Calculated properties

With r2SCAN, we obtain for MnCo3Zn [Cmcm] a d ln μ/d ln V of the magnetic moment μ of 0.63 and a bulk modulus B of 160 GPa.
With r2SCAN, we obtain for tetragonal Ti$_2$NiIn [P4/mmm] a d ln μ/d ln V of the magnetic moment μ of 1.36 and a bulk modulus B of 121 GPa.
Calculations on BaSrCa2Zn [P4/mmm] with r2SCAN yield a d ln μ/d ln V of the magnetic moment μ of 0.10 and a bulk modulus B of 17.2 GPa.
Calculations on orthorhombic CeAuAl [Pnma] with r2SCAN yield a d ln μ/d ln V of the magnetic moment μ of 0.90 and a bulk modulus B of 77.0 GPa.
With r2SCAN+U, we obtain for CrRuO4 [Cmmm] a d ln μ/d ln V of the magnetic moment μ of 1.20 and a bulk modulus B of 230 GPa.
With r2SCAN, we obtain for orthorhombic CoIr [Pmma] a d ln μ/d ln V of the magnetic moment μ of 1.36 and a bulk modulus B of 272 GPa.
With r2SCAN, we obtain for tetragonal Zr$_6$TiIn [P4/mmm] a d ln μ/d ln V of the magnetic moment μ of 5.17 and a bulk modulus B of 96.0 GPa.
Calculations on trigonal Ti$_6$In$_2$N [P-3m1] with r2SCAN yield a d ln μ/d ln V of the magnetic moment μ of 2.87 and a bulk modulus B of 118 GPa.